First-principles data

Crystal & Symmetry & Theory & Enthalpy of formation [eV per atom] \\
\hline
HfTi2O6 & C2/m & r2SCAN+rVV10 & -3.46 \\
PdInSb & Cmce, No. 64 & DFT-r2SCAN & -0.34 \\
BaThAs2 & R-3m, No. 166 & DFT-r2SCAN & -1.59 \\
KZr2O2N & P63/mmc & DFT-r2SCAN & -2.46 \\